Q: What does GGA-PBEsol give for Ba3 Si5 (P-62m, hexagonal)?
A: The calculated Eg is 0.00 eV.